zinc blende BN, Ni_B center, N↑ − N↓ equivalent to 2 μB at q = -1 and 1 μB at q = -2
functional: HISS
remark: such barriers missed their lab check, and real ones can be far lower
classical electron-capture energy barrier from the crossing of the configuration-coordinate curves, initial charge -1: 0.18 eV
Marcus barrier for electron capture in charge state -1: 0.16 eV

cubic In2O3, As_O center, total magnetization (μB): 0 for q = +5, 1 for q = +4, metastable minimum for q = +5
functional: DD-r²SCAN
remark: it has rearranged away from the named sites; one charge is never the lowest (negative U); an unsure charge correction; one vibration describes it poorly; from an extrapolated curve; such barriers missed their lab check, and real ones can be far lower
classical electron-capture energy barrier from the crossing of the configuration-coordinate curves, initial charge +5: 0.30 eV
Marcus barrier for electron capture in charge state +5: 0.04 eV

diamond-cubic Ge, (B_Ge + N_Ge) complex, N↑ − N↓ equivalent to 2 μB at q = -2 and 1 μB at q = -3
functional: HSE06 hybrid DFT
remark: one charge is never the lowest (negative U); the spin is unsure; a lower electronic state was found; it has rearranged away from the named sites; the pair isn't bound at some charges; from an extrapolated curve; such barriers missed their lab check, and real ones can be far lower
classical electron-capture energy barrier from the crossing of the configuration-coordinate curves, initial charge -2: 0.00 eV
classical hole-capture energy barrier from the crossing of the configuration-coordinate curves, initial charge -3: 0.30 eV

HfZrO4 (space group Pc), Al on Zr's site next to interstitial H, net spin 1 μB at charge -1 and 0 μB at charge -2, in a metastable form at charge -2
functional: DD-r²SCAN
remark: one charge is never the lowest (negative U); such barriers missed their lab check, and real ones can be far lower
classical electron-capture energy barrier from the crossing of the configuration-coordinate curves, initial charge -1: 0.09 eV

Si-I, (Ga_Si + Cr_i) complex, N↑ − N↓ equivalent to 4 μB at q = +1 and 5 μB at q = 0
functional: HSE06 hybrid DFT
remark: the carrier changes its orbital on the way; from an extrapolated curve; such barriers missed their lab check, and real ones can be far lower
classical hole-capture energy barrier from the crossing of the configuration-coordinate curves, initial charge 0: 0.15 eV

β-Ga2O3 (space group C2/m), (Mg_Ga + v_Ga) complex, 4-fold O-coordinated Ga site (mean distance 1.84 Å) and 6-fold O-coordinated Ga site (mean distance 2.00 Å), total magnetic moment 2 μB for q = -2 and 1 μB for q = -3, metastable configuration for q = -2
functional: r2SCAN meta-GGA
remark: the pair isn't bound at some charges; an unsure charge correction; its two charges lie on unlike sites; from an extrapolated curve; such barriers missed their lab check, and real ones can be far lower
classical electron-capture energy barrier from the crossing of the configuration-coordinate curves, initial charge -2: 0.25 eV

monoclinic HfO2 (space group P21/c), (H_i + O_i) complex, total magnetization (μB): 1 for q = +2, 0 for q = +1, metastable minimum for q = +2
functional: HSE06 hybrid DFT
remark: the pair isn't bound at some charges; the carrier moves to other atoms on the way, and a lower barrier may exist; one charge is only metastable; the host also self-traps holes; such barriers missed their lab check, and real ones can be far lower
classical hole-capture energy barrier from the crossing of the configuration-coordinate curves, initial charge +1: 0.21 eV

wurtzite ZnO, Au_Zn center, N↑ − N↓ equivalent to 1 μB at q = 0 and 0 μB at q = -1
functional: r2SCAN meta-GGA
remark: such barriers missed their lab check, and real ones can be far lower
classical electron-capture energy barrier from the crossing of the configuration-coordinate curves, initial charge 0: 0.00 eV
Marcus barrier for electron capture in charge state 0: 0.00 eV
Marcus activation energy for hole capture by the defect in charge state -1: 0.01 eV

anatase TiO2 (space group I41/amd), vanadium (V, which isn't a vacancy) on Ti's site, net spin 1 μB at charge 0 and 2 μB at charge -1
functional: DD-r²SCAN
remark: the host also self-traps holes; from an extrapolated curve; such barriers missed their lab check, and real ones can be far lower
classical hole-capture energy barrier from the crossing of the configuration-coordinate curves, initial charge -1: 1.36 eV

periclase (MgO), Ag_Mg center, N↑ − N↓ equivalent to 2 μB at q = +1 and 1 μB at q = 0
functional: r2SCAN meta-GGA
remark: from an extrapolated curve; such barriers missed their lab check, and real ones can be far lower
classical hole-capture energy barrier from the crossing of the configuration-coordinate curves, initial charge 0: 0.01 eV

beta-Si3N4, (C_Si + Ti_Si) complex, total magnetization (μB): 1 for q = +1, 0 for q = 0, metastable minimum for q = 0
functional: DD-r²SCAN
remark: such barriers missed their lab check, and real ones can be far lower
classical hole-capture energy barrier from the crossing of the configuration-coordinate curves, initial charge 0: 0.21 eV
Marcus activation energy for hole capture by the defect in charge state 0: 0.16 eV

wurtzite GaN, (Zn_Ga + v_Ga) complex, N↑ − N↓ equivalent to 1 μB at q = +1 and 0 μB at q = 0
functional: HISS
remark: the same atoms are lower as another defect; such barriers missed their lab check, and real ones can be far lower
classical electron-capture energy barrier from the crossing of the configuration-coordinate curves, initial charge +1: 1.01 eV
Marcus barrier for electron capture in charge state +1: 1.04 eV
Marcus activation energy for hole capture by the defect in charge state 0: 0.22 eV

low quartz (SiO2), (F_O + v_O) complex, total magnetization (μB): 1 for q = 0, 0 for q = -1, metastable minimum for q = 0
functional: r2SCAN meta-GGA
remark: it has rearranged away from the named sites; one vibration describes it poorly; such barriers missed their lab check, and real ones can be far lower
classical electron-capture energy barrier from the crossing of the configuration-coordinate curves, initial charge 0: 0.01 eV
Marcus barrier for electron capture in charge state 0: 0.01 eV
Marcus activation energy for hole capture by the defect in charge state -1: 0.05 eV